Computed values

Crystal, Space group, System, Theory, Remark, Result
InBAs2, R3m, "(11-20) surface, 3.8 Å film", PET-MAD-S 1.6 (machine-learned potential), -, surface energy 0.22 J/m²
Bi4S3Se3, C2/m, -, PBE+D3, doubtful: it includes the strain energy of another functional's geometry, formation energy -0.43 eV per atom
CoGeIrSi(001), No. 4, 9.6 Å slab, DFT-PBE, -, mean distance to the nearest neighbour 2.339 Å; distance between the film's outermost nuclei 8.880 Å; shortest distance between two atoms 2.245 Å
Hf2Ta3C5, R-3m, -, PET-OMat-S (machine-learned potential), -, bulk modulus 277 GPa